PBEsol run on Rh4AgLi (space group Pmmm), shear strain of +3.6% between the [010] and [001] directions finished: lowest optical-branch frequency at the BZ center (negative for an imaginary mode) = 77.07 cm^-1
r2SCAN run on Mg2ScPd3 (space group P4/mmm) finished: lowest optical-branch frequency at the BZ center (negative for an imaginary mode) = 86.85 cm^-1
CHGNet 0.3.0 (machine-learned potential) run on Ta2Co3Cu (space group R-3m) finished: lowest optical-branch frequency at the BZ center (negative for an imaginary mode) = -83.53 cm^-1
PBEsol run on Ba2MgRh (space group R3m) finished: lowest optical-branch frequency at the BZ center (negative for an imaginary mode) = 53.31 cm^-1
r²SCAN+D3(BJ)-ATM run on wurtzite magnesium selenide, +2% biaxial strain parallel to (0001) finished: lowest optical-branch frequency at the BZ center (negative for an imaginary mode) = 63.27 cm^-1, relative permittivity εr (electronic contribution, averaged over directions) = 4.246, mean long-wavelength refractive index = 2.061, linear birefringence (e-ray index minus o-ray index) = 0.026 [lab value: unstrained MgSe (rock salt, Fm-3m): electronic permittivity = 5.9, refractive index = 2.44 (at 589 nm)]
PET-OMat-S (machine-learned potential) run on MgAu5 (space group P-62m) finished: lowest optical-branch frequency at the BZ center (negative for an imaginary mode) = 60.96 cm^-1
PET-OMat-S (machine-learned potential) run on Ag4BC (space group P4/mmm) finished: lowest optical-branch frequency at the BZ center (negative for an imaginary mode) = -33.55 cm^-1
PBEsol run on ThOsH6 (space group R-3m), +1% biaxial strain parallel to (10-10) finished: lowest optical-branch frequency at the BZ center (negative for an imaginary mode) = 66.71 cm^-1, relative permittivity εr (electronic contribution, averaged over directions) = 9.682, mean long-wavelength refractive index = 3.112
r2SCAN run on Cu2ZnI4 (space group I-42m), uniaxially strained by +2% along [100], zero transverse strain finished: lowest optical-branch frequency at the BZ center (negative for an imaginary mode) = 49.50 cm^-1, relative permittivity εr (electronic contribution, averaged over directions) = 4.940, mean long-wavelength refractive index = 2.223
PBEsol run on ZrIr5P (space group P4/mmm) finished: lowest optical-branch frequency at the BZ center (negative for an imaginary mode) = 106.4 cm^-1, basal-plane ρe-ph at room temperature = 11.62 μΩ cm, phonon contribution to the c-axis resistivity at room temperature = 14.23 μΩ cm, electron-phonon coupling constant λ = 0.270, electron mean free path λ (300 K) = 10.68 nm
r2SCAN run on Ta3Pd (space group Pm-3n) finished: lowest optical-branch frequency at the BZ center (negative for an imaginary mode) = 81.72 cm^-1
HSE06 run on BaMgPt2In (space group I-4m2) finished: lowest optical-branch frequency at the BZ center (negative for an imaginary mode) = 81.11 cm^-1
PBEsol run on K2LiP (space group R3m) finished: lowest optical-branch frequency at the BZ center (negative for an imaginary mode) = 112.5 cm^-1
HISS run on SrCu2SiS4 (space group I-42m), ε_biax = +3.6% in the (001) plane, all other strains zero finished: lowest optical-branch frequency at the BZ center (negative for an imaginary mode) = 30.13 cm^-1
rVV10 run on KSnFI2 (space group P21/m), -1.5% biaxial strain parallel to (001) finished: lowest optical-branch frequency at the BZ center (negative for an imaginary mode) = 32.86 cm^-1
PBEsol run on Fe2Ga3 (space group P-3m1) finished: lowest optical-branch frequency at the BZ center (negative for an imaginary mode) = 94.02 cm^-1